[DFT-r2SCAN] amorphous Ga-Zn mixed oxide with a molar Ga-to-Zn ratio of 2:1, Ga atom (neighbours O at 1.90, 1.98, 2.00 and 2.04 Å; H at 1.57 Å; nearest metal Ga at 2.89 Å; 1.57 Å from the defect) at interstitial H (charge -1; as H on metal; nearest metals Ga at 1.6 Å, Ga at 2.5 Å, Ga at 2.9 Å, Ga at 3.0 Å and Ga at 3.2 Å) (remark: not checked against measurements; a learned potential made the glass; usually not the lowest form at this charge; without the cell's charged background, about 0.2 eV higher per unit of positive charge; with the core hole its sign may differ): Ga 1s binding energy shift in the initial-state approximation, relative to the Ga mean in the pristine film = -0.10 eV, Ga 1s BE shift (initial state only, same atom, defective minus pristine) = -0.79 eV
[DFT-r2SCAN] amorphous In-Ga-Zn-O (In:Ga:Zn = 1:4:1), Ga atom (bonded to 4 O; 2.63 Å from the defect) at interstitial H (charge -1; as H on metal; nearest metals Ga at 1.7 Å, Zn at 1.9 Å, Ga at 2.5 Å, Ga at 2.6 Å and Ga at 3.2 Å) (remark: not checked against measurements; a learned potential made the glass; usually not the lowest form at this charge; without the cell's charged background, about 0.2 eV higher per unit of positive charge; with the core hole its sign may differ): Ga 1s binding energy shift in the initial-state approximation, relative to the Ga mean in the pristine film = -0.47 eV, Ga 1s BE shift (initial state only, same atom, defective minus pristine) = -0.16 eV
[DFT-r2SCAN] Ga₂O₃ (amorphous), Ga atom (bonded to 4 O; 3.37 Å from the defect) at interstitial H (charge -1; as H on metal; nearest metals Ga at 1.5 Å, Ga at 2.6 Å, Ga at 3.4 Å, Ga at 3.4 Å and Ga at 3.5 Å) (remark: not checked against measurements; a learned potential made the glass; usually not the lowest form at this charge; without the cell's charged background, about 0.2 eV higher per unit of positive charge; with the core hole its sign may differ): Ga 1s binding energy shift in the initial-state approximation, relative to the Ga mean in the pristine film = -0.62 eV, Ga 1s BE shift (initial state only, same atom, defective minus pristine) = -0.03 eV
[DFT-r2SCAN] amorphous Ga-Zn mixed oxide with a molar Ga-to-Zn ratio of 5:1, Ga atom (with a share of the trapped electrons; neighbours O at 1.95, 1.96, 2.00 and 2.05 Å; nearest metal Ga at 2.46 Å; 1.81 Å from the defect) at an O vacancy (charge 0; the missing O was bonded to 3 Ga and 1 Zn; nearest metals Ga at 1.6 Å, Ga at 1.8 Å, Ga at 2.1 Å, Zn at 2.7 Å and Ga at 3.5 Å) (remark: not checked against measurements; a learned potential made the glass; with the core hole its sign may differ): Ga 1s binding energy shift in the initial-state approximation, relative to the Ga mean in the pristine film = 0.04 eV, Ga 1s BE shift (initial state only, same atom, defective minus pristine) = 0.03 eV
[DFT-r2SCAN] amorphous In-Ga mixed oxide with a molar In-to-Ga ratio of 1:5, Ga atom (bonded to 5 O; 2.47 Å from the defect) at interstitial H (charge -1; as a hydroxyl; nearest metals Ga at 2.4 Å, Ga at 2.5 Å, Ga at 2.5 Å, Ga at 2.7 Å and Ga at 2.8 Å) (remark: not checked against measurements; a learned potential made the glass; metals trap two of the electrons, and in HSE06 such forms are almost never as stable as charge +1; without the cell's charged background, about 0.2 eV higher per unit of positive charge; with the core hole its sign may differ): Ga 1s binding energy shift in the initial-state approximation, relative to the Ga mean in the pristine film = -0.08 eV, Ga 1s BE shift (initial state only, same atom, defective minus pristine) = 0.23 eV
[DFT-r2SCAN] amorphous In-Ga-Zn oxide (In:Ga:Zn = 2:3:1), Ga atom (neighbours O at 1.82, 1.83, 1.83 and 1.89 Å; nearest metal Ga at 3.31 Å; 2.41 Å from the defect) at interstitial H (charge +1; as a hydroxyl; nearest metals Ga at 2.4 Å, Ga at 2.5 Å, Ga at 3.2 Å, Ga at 3.2 Å and In at 3.5 Å) (remark: not checked against measurements; a learned potential made the glass; includes a lasting rearrangement of the glass; without the cell's charged background, about 0.2 eV higher per unit of positive charge; with the core hole its sign may differ): Ga 1s binding energy shift in the initial-state approximation, relative to the Ga mean in the pristine film = 0.02 eV, Ga 1s BE shift (initial state only, same atom, defective minus pristine) = 0.23 eV
[DFT-r2SCAN] amorphous In-Ga-Zn-O (In:Ga:Zn = 1:3:2), Ga atom (bonded to 5 O; 3.72 Å from the defect) at an O vacancy (charge +2; the missing O was bonded to 1 In, 1 Ga and 2 Zn; nearest metals Ga at 1.9 Å, Zn at 2.3 Å, Zn at 2.3 Å, In at 2.8 Å and Zn at 3.4 Å) (remark: not checked against measurements; a learned potential made the glass; without the cell's charged background, about 0.2 eV higher per unit of positive charge; with the core hole its sign may differ): Ga 1s binding energy shift in the initial-state approximation, relative to the Ga mean in the pristine film = 0.09 eV, Ga 1s BE shift (initial state only, same atom, defective minus pristine) = -0.09 eV
[DFT-r2SCAN] amorphous Ga-Zn mixed oxide with a molar Ga-to-Zn ratio of 1:1, Ga atom (bonded to 4 O; 3.77 Å from the defect) at an O vacancy (charge 0; the missing O was bonded to 2 Ga and 1 Zn; nearest metals Ga at 1.5 Å, Ga at 1.7 Å, Zn at 2.5 Å, Ga at 3.5 Å and Ga at 3.8 Å) (remark: not checked against measurements; a learned potential made the glass; with the core hole its sign may differ): Ga 1s binding energy shift in the initial-state approximation, relative to the Ga mean in the pristine film = 0.24 eV, Ga 1s BE shift (initial state only, same atom, defective minus pristine) = 0.14 eV